{"formula": "HgZn2S3", "sg": "I-4m2", "xc": "GGA-PBEsol", "Debye temperature from elastic wave velocities [K]": 260.4}
{"formula": "LiAgGe", "sg": "P6_3/mmc", "xc": "r²SCAN", "Debye temperature from elastic wave velocities [K]": 241.0}
{"formula": "hexagonal close-packed lutetium", "experimental value": "Debye temperature = 166 K (approximate value)", "xc": "GGA-PBEsol", "Debye temperature from elastic wave velocities [K]": 200.8}
{"formula": "Ti2RuAl", "sg": "P4/mmm", "case": "on the lattice of Ti2RuCu", "xc": "GGA-PBEsol", "Debye temperature from elastic wave velocities [K]": 454.1}
{"formula": "lanthanum scandate", "sg": "P-6m2", "xc": "LDA", "Debye temperature from elastic wave velocities [K]": 391.0}
{"formula": "VTaO4", "sg": "I-4m2", "xc": "GGA-PBEsol", "Debye temperature from elastic wave velocities [K]": 406.7}
{"formula": "ZrMoN2", "sg": "P-6m2", "xc": "r²SCAN", "Debye temperature from elastic wave velocities [K]": 627.7}
{"formula": "alpha-magnesium metal", "experimental value": "Debye temperature = 318 K (moderate-temperature value)", "xc": "GGA-PBEsol", "Debye temperature from elastic wave velocities [K]": 392.7}
{"formula": "HfNbC2", "sg": "P4/mmm", "xc": "GGA-PBEsol", "Debye temperature from elastic wave velocities [K]": 650.4}
{"formula": "TaWMo2", "sg": "Fm-3m", "xc": "r²SCAN", "Debye temperature from elastic wave velocities [K]": 381.2}
{"formula": "dhcp lanthanum", "sg": "P6_3/mmc", "experimental value": "Debye temperature = 142 K (dhcp)", "xc": "GGA-PBEsol", "Debye temperature from elastic wave velocities [K]": 171.6}
{"formula": "GaAlP2", "sg": "R3m", "xc": "GGA-PBEsol", "Debye temperature from elastic wave velocities [K]": 472.4}